Simulation summary

At the HSE06 hybrid DFT level, the Mg$_\text{Zr}$-Sc$_\text{Zr}$ complex in baddeleyite (ZrO$_{2}$) (remark: the host may rearrange around Mg_Zr–Sc_Zr(0); the host may rearrange around Mg_Zr(+1)) shows a pairing energy for (Mg$_\text{Zr}$-Sc$_\text{Zr}$) (q = 0) from Mg$_\text{Zr}$ (q = +1) + Sc$_\text{Zr}$ (q = -1) (energy released on pairing) of 0.79 eV.
At the PBE0 level, the Si$_\text{Hf}$-Cu$_\text{i}$ complex in m-HfO$_{2}$ shows a pairing energy for (Si$_\text{Hf}$-Cu$_\text{i}$) (q = +3) from Si$_\text{Hf}$ (q = +1) + Cu$_\text{i}$ (q = +2) (energy released on pairing) of 1.16 eV, a pairing energy for (Si$_\text{Hf}$-Cu$_\text{i}$) (q = +2) from Si$_\text{Hf}$ (q = 0) + Cu$_\text{i}$ (q = +2) (energy released on pairing) of 1.21 eV, a pairing energy for (Si$_\text{Hf}$-Cu$_\text{i}$) (q = +1) from Si$_\text{Hf}$ (q = 0) + Cu$_\text{i}$ (q = +1) (energy released on pairing) of 1.08 eV and a pairing energy for (Si$_\text{Hf}$-Cu$_\text{i}$) (q = 0) from Si$_\text{Hf}$ (q = -1) + Cu$_\text{i}$ (q = +1) (energy released on pairing) of 1.66 eV.